Computed values

Crystal  Case  Theory  Remark  Oxygen-17 quadrupolar coupling C_Q [MHz]
amorphous In-Ga oxide (In:Ga = 2:1)  O atom (bonded to 3 In at 2.04 to 2.09 Å), defect-free, quenched sample 8  r²SCAN with semicore states  such values missed their lab check; a learned potential made the glass  5.25
amorphous In-Ga-Zn-O (In:Ga:Zn = 5:1:6)  O atom (bonded to 1 In and 3 Zn; 3.98 Å from the defect) at an O vacancy holding one H (charge -1; as H on metal; the missing O was bonded to 4 Zn; nearest metals Zn at 1.8 Å, Zn at 1.9 Å, Zn at 2.1 Å, Zn at 2.1 Å and Ga at 3.5 Å)  LAK on r²SCAN geometries  such values missed their lab check; a learned potential made the glass; it may ionize in a larger cell; metals trap two of the electrons, and in HSE06 such forms are almost never as stable as charge +1; the sign means little, as η is near 1  2.35